DFT results

With one-shot HSE06 on r2SCAN+rVV10 orbitals and geometries, we obtain for an unsupported 6-cation-layer ZrO₂ (001) slab cleaved from the monoclinic P21/c phase (2×1 cell, bare, 1 Mg on Zr sites and 1 O vacancy per 54 Å² cell, dopants in the middle layers) (remark: not checked against measurements; the doped film is only metastable) a solution energy (taking up rock-salt MgO and giving off monoclinic ZrO2) of 1.464 eV per Mg. With one-shot HSE06 on r2SCAN+rVV10 orbitals and geometries, we obtain for a free-standing (-111) film of 6 cation layers cut from monoclinic (P21/c) Hf0.5Zr0.5O2 (Hf and Zr in alternate planes, bare, doped with 1 Mg for Hf and 1 O vacancy per 44 Å² cell, dopants in the middle layers) (remark: not checked against measurements) a solution energy (taking up rock-salt MgO and giving off monoclinic HfO2) of 1.883 eV per Mg.